First-principles data

RuAl (space group Pm-3m), randomly placed Al vacancies, 11.8 per 100 lattice sites, or 24% of the Al sites, begun with parallel moments, atoms at rest, averaged over directions, two spin channels in parallel | LDA + Kubo-Greenwood on PBEsol geometries (remark: spin mixing could raise it; relaxed without spin) | residual resistivity: 74.7 μΩ cm | residual resistivity per defect concentration: 6.3 μΩ cm per % of sites
AlNi (space group Pm-3m, No. 221), Cl randomly substituted for Ni, 11.8 per 100 lattice sites, or 24% of the Ni sites, atoms at rest, averaged over directions | r²SCAN + Kubo-Greenwood on PBEsol geometries (remark: the lattice partly rebuilt itself on relaxing; a cell changed shape, which a film might not allow) | residual resistivity: 199 μΩ cm | residual resistivity per defect concentration: 17 μΩ cm per % of sites